DFT results

Formula	Space group	Method	E_form [eV/atom]
PtPb3S7Te	R3m	r2SCAN+rVV10	-0.29